Computed values

Calculations on C26H30Co2N16O6 in P-1 with r2SCAN+rVV10 yield a net magnetization of 0.04 Bohr magnetons per atom.
With r2SCAN meta-GGA, we obtain for Sr3Mg2Pd4 in C2/m a real part of the dielectric function at 633 nm of -4.6 and an ε2 at 633 nm of 8.0.
Calculations on LaRh4In6 in I-42m with r2SCAN meta-GGA yield a C11 of 151 GPa, a C12 of 77.6 GPa, a C13 of 75.1 GPa, a C33 of 177 GPa, a C44 of 30.7 GPa and a C66 of 22.9 GPa.
Calculations on Ti2Pd4Au3 in C2/m with r2SCAN meta-GGA yield a bulk modulus B0 of 182 GPa.
With r2SCAN+rVV10, we obtain for α-CaCl2·4H2O a shear modulus of 14.6 GPa, a modulus of elasticity in tension of 37.8 GPa, a Poisson's coefficient ν of 0.30, a density of 1.96 g cm⁻³, an incompressibility K of 30.8 GPa and a universal elastic anisotropy (AU) of 0.74. In experiments on it, the density is 1.83 g/cm³ (298 K).
Calculations on Pd3InSb2 in Cmcm with r2SCAN meta-GGA yield a magnitude of e²qQ/h at the Sb site of 29.4 MHz and a highest pure quadrupole resonance frequency of antimony of 8.12 MHz.
Calculations on PbLu2S4 in Pnma with r2SCAN meta-GGA yield a convex hull distance ΔE_hull of 0.0 meV atom⁻¹, a crystal binding energy relative to isolated atoms of 5.19 eV/atom, a density of 6.91 g cm⁻³ and a ΔEf with SOC of -1.818 eV/atom. In experiments on PbLu2S4 (phase not stated), the density is 6.964 g/cm³ (orthorhombic, X-ray density).
Calculations on Zr2Ni6Si in C2/m with r2SCAN meta-GGA yield a mean Bader atomic volume of zirconium of 12.8 Å^3, a mean Bader atomic volume of nickel of 12.7 Å^3 and a mean Bader atomic volume of silicon of 12.7 Å^3.
Calculations on dithulium trisulfide in Ia-3 with r2SCAN meta-GGA yield a CBM effective mass of 0.59 m_e.
With r2SCAN meta-GGA, we obtain for TaAgAu2 in P4/mmm an energy width ΔE of the hyperbolic window of 0.00 eV and an average interband ε₂ between 800 and 2500 nm of 32.
Calculations on Fr2Mn3Cl8 in C2/m with r2SCAN+U+rVV10 yield an average volume per atom of 30.9 A^3/atom.
With r2SCAN meta-GGA, we obtain for V12ZnSn3 in Pmmm a product of resistivity and electron mean free path along the least favourable axis of 68.0 ×10⁻¹⁶ Ω m².
With r2SCAN meta-GGA, we obtain for Ba2CaAsO6 in Fm-3m a Vzz at the Ba nucleus of 0.00 ×10²¹ V/m², a Vzz at the Ca nucleus of 0.00 ×10²¹ V/m², a Vzz at the As nucleus of 0.00 ×10²¹ V/m², a Vzz at the O nucleus of 6.77 ×10²¹ V/m², an oxygen electric field gradient (EFG) asymmetry parameter of 0.00 and a magnitude of e²qQ/h at the O site of 4.19 MHz.
With r2SCAN+rVV10, we obtain for C10H9Cl2HgN3 in P-1 a ΔE(VB1–VB2) of 0.24 eV.
With r2SCAN meta-GGA, we obtain for MgNi5B2 in Immm an interband contribution to ε2 at 0.5 eV of 62, an interband contribution to ε2 at 0.75 eV of 40, an interband contribution to ε2 at 1 eV of 44, an interband contribution to ε2 at 1.25 eV of 36, an interband contribution to ε2 at 1.5 eV of 32 and an interband contribution to ε2 at 2 eV of 18.
Calculations on NiAuBi in F-43m with r2SCAN meta-GGA yield a ħω_p of 6.28 eV, a r.m.s. Fermi speed of 8.37 ×10⁵ m/s and an interconnect figure of merit ρλ of 10.5 ×10⁻¹⁶ Ω m².
With r2SCAN meta-GGA, we obtain for Sc2Ni8P in Amm2 a product of resistivity and electron mean free path along the least favourable axis of 20.1 ×10⁻¹⁶ Ω m² and a transport spin polarization of 16 %.
Calculations on Ba2Mg12Ga7 in P-3 with r2SCAN meta-GGA yield a Vzz at the Ba nucleus of -4.10 ×10²¹ V/m², a barium electric field gradient (EFG) asymmetry parameter of 0.00, a magnitude of e²qQ/h at the Ba site of 23.4 MHz and a highest pure quadrupole resonance frequency of barium of 11.7 MHz.
Calculations on NaOsO3 in Pnma with r2SCAN meta-GGA yield an electron effective mass along b of 0.52 m_e, an electron effective mass along [100] of 0.53 m_e and an effective electron mass in the c direction of 0.55 m_e.
With r2SCAN meta-GGA, we obtain for BaAlSn in P-6m2 an energy width ΔE of the hyperbolic window of 0.16 eV and an average interband ε₂ between 800 and 2500 nm of 8.5.
Calculations on cubic quadruple perovskite PbMn7O12 with r2SCAN+U yield a DOS(EF) of 0.13 per eV per atom.
With r2SCAN meta-GGA, we obtain for BaAgScS3 in Pnma a hole effective mass along b of 0.42 m_e, a hole effective mass along the c axis of 1.6 m_e and a hole effective mass along the a axis of 3.0 m_e.
Calculations on K2MnSe2S in P-1 with r2SCAN+rVV10 yield a convex hull distance ΔE_hull of 115 meV atom⁻¹, a crystal binding energy relative to isolated atoms of 3.34 eV/atom and a density of 3.15 g cm⁻³.
Calculations on Zn2GaV3O8 in R-3 with r2SCAN+U yield an E(VB) − E(VB−1) in the spin channel of the valence-band maximum of 0.00 eV.
With r2SCAN meta-GGA, we obtain for ReIr3 in P6_3/mmc a product of resistivity and electron mean free path along the least favourable axis of 7.91 ×10⁻¹⁶ Ω m².
With r2SCAN+U, we obtain for PbV(PO4)2 in C2/m a mean Bader atomic volume of lead of 21.7 Å^3, a mean Bader atomic volume of vanadium of 6.8 Å^3, a mean Bader atomic volume of phosphorus of 2.8 Å^3 and a mean Bader atomic volume of oxygen of 14.9 Å^3.
Calculations on VW in Cmmm with r2SCAN meta-GGA yield a DOS at the Fermi level (SOC included) of 0.94 per eV per atom and an E_coh (SOC) of 6.18 eV/atom.
With r2SCAN meta-GGA, we obtain for Sr2Ga5Al3 in Ibam a mean Bader effective charge QB of Sr of 1.36 e, a mean Bader effective charge QB of Ga of -1.10 e and a mean Bader effective charge QB of Al of 0.93 e.
With r2SCAN meta-GGA, we obtain for TaVAl2 in P4/mmm a volume-specific absorption cross-section σ_abs/V of a small sphere in H₂O (400–700 nm) of 16 μm²/μm³ and a volume-specific absorption cross-section σ_abs/V of a small sphere in H₂O (700–1350 nm) of 4.2 μm²/μm³.
With r2SCAN+U, we obtain for Rb4LiMn3F12 in Im-3m a formation enthalpy of -3.02 eV/atom.
Calculations on ScZrNiCu in F-43m with r2SCAN meta-GGA yield a real part of the dielectric function at 633 nm of 0.78 and an ε2 at 633 nm of 9.9.
With r2SCAN meta-GGA, we obtain for MgCuAg2 in I-4m2 a minimum copper–silver bond distance d_min of 2.80 Å and a minimum magnesium–silver bond distance d_min of 2.80 Å.